KAg2VO4 (space group I-42m) | r2SCAN+rVV10 (remark: doubtful: it relaxed to a cell whose proportions differ from the given one's by over 8%) | hole mass (harmonic mean over directions): 1.031 m_e
NaGaP2Se3S3 (space group P1) | mTASK (remark: doubtful) | hole mass (harmonic mean over directions): 1.472 m_e
Al4P2AsSb (space group Amm2) | r2SCAN+D3(BJ) | hole mass (harmonic mean over directions): 0.276 m_e
Cu₂AlGaO₄ (space group P3̄m1), superlattice with 1/1 periodicity | TASK (remark: doubtful) | hole mass (harmonic mean over directions): 4.165 m_e